Calculated properties

Formula & Symmetry & Case & Theory & Remark & Interaction energy of the pair (negative for attraction) [eV] \\
\hline
Ba$_{12}$Sr$_3$P$_2$Te$_{13}$ & Fmm2, No. 42 & pair in the close arrangement & LDA & doubtful: it includes the strain energy of another functional's geometry & 0.111 \\
Ta$_2$NbW$_5$Ge$_2$Si$_{14}$ & P4mm, No. 99 & well-separated dopants & HSE06 & doubtful: it includes the strain energy of another functional's geometry & -0.009 \\
CuPd$_7$Ag$_{10}$ & P1, No. 1 & well-separated dopants & EAM (force field) & - & -0.014 \\
Ga$_9$TeSe$_5$S$_3$ & P3, No. 143 & well-separated dopants & SCAN & doubtful: it includes the strain energy of another functional's geometry & -0.009 \\
In$_5$Al$_2$SiSb$_6$ & P1, No. 1 & pair in the close arrangement & HSE06 & doubtful: it includes the strain energy of another functional's geometry & 0.147 \\
PdPt$_9$Al$_6$ & Pm, No. 6 & well-separated dopants & HSE06 & doubtful: it includes the strain energy of another functional's geometry & -0.032 \\
CdGa6N2P5 & Imm2 & close pair & PBEsol & doubtful & -0.439 \\
Mg12CSe11 & P1 & close pair & PBEsol & doubtful: the cells may be in different spin or electronic states, so their differences needn't come from the stated change & -0.500 \\
Cu$_7$IrAl$_8$O$_{16}$ & C2/m, No. 12 & dopant pair: middle & r²SCAN & doubtful: the reference from which the result counts may be unsound & -0.308 \\
Ga6Al3As5TeSb3 & P31m & middle pair & PBEsol & - & -0.041 \\
ZrAl$_8$B$_{18}$ & C2/c, No. 15 & dopant pair: middle & HSE12+SOC & doubtful: it includes the strain energy of another functional's geometry & 0.278 \\
Ba$_5$CaSi$_{12}$ & C2/m, No. 12 & well-separated dopants & PBEsol & doubtful: the result may have an error that comes from the set-up or the analysis & -0.018 \\
Ca3Ta3WN7Cl & Cm & middle pair & r2SCAN+SOC & doubtful: it includes the strain energy of another functional's geometry & -3.390 \\
Ta$_2$Mo$_2$SSe$_6$I & Cm, No. 8 & dopant pair: middle & HSE06+D3(BJ) & doubtful: it includes the strain energy of another functional's geometry & 0.070 \\
Ga3B15P16O2 & P3 & far pair & PET-OMat-S (machine-learned potential) & doubtful: the cells may differ in a second way, such as a distortion that only some of them made, so their differences needn't come from the stated change & -1.410 \\
Nb$_3$W$_9$S$_{16}$Cl$_2$Te$_6$ & Cm, No. 8 & well-separated dopants & HSE06+D3(BJ) & doubtful: it includes the strain energy of another functional's geometry & -0.804 \\
Sc$_7$BiTe$_2$Se$_2$ & P1, No. 1 & pair in the close arrangement & PBEsol & doubtful: the cells may differ in a second way, such as a distortion that only some of them made, so their differences needn't come from the stated change & -0.745 \\
Cu$_4$Zn$_2$Sn$_2$TeS$_5$Se$_2$ & P1, No. 1 & well-separated dopants & MACE-MPA-0+D3(BJ) (machine-learned potential) & - & -0.102 \\
In7HgP4As4 & P1 & far pair & r2SCAN+D3(BJ) & doubtful: the cell, or its vacuum, may be too small for this result & 0.071 \\
Rh4LiSn7 & Imma & far pair & HSE06 & doubtful: it includes the strain energy of another functional's geometry & 0.072 \\
MgCd7Se4Te4 & Cm & middle pair & r2SCAN+D3(BJ)-ATM & doubtful: it includes the strain energy of another functional's geometry & 0.106 \\
Hf$_3$Zr$_{13}$W$_2$P$_{18}$ & P1, No. 1 & dopant pair: middle & vdW-DF3-opt2 & doubtful: it includes the strain energy of another functional's geometry & -0.372 \\
HfW$_2$MoSi$_7$As & Cmmm, No. 65 & well-separated dopants & PBEsol & doubtful & 0.097 \\
Ag$_4$Zn$_2$Sn$_2$S$_2$Te$_5$I & P1, No. 1 & well-separated dopants & PBEsol & doubtful & 0.036 \\